First-principles data

Compound  System  Functional  Remark  net per-cycle Ir growth at 100 °C [atoms/nm²]  net per-cycle Ir growth at 200 °C [atoms/nm²]
thermal ALD of Ir on Ir(111) using Ir(acac)(CO)$_{2}$ and N$_{2}$H$_{4}$  doses: 10 Pa for 2 s then 100 Pa for 10 s, with 5 s purges, acac: acetylacetonate  a mean-field microkinetic model on RPBE//rev-vdW-DF2 (worse than guessing on published processes)  this model missed its lab check; the model has no sink for the precursor's carbon, so any that stays limits growth; no growth of Ir, with solid C favoured; that may be false, as this functional puts deposition too far uphill  0.00  0.00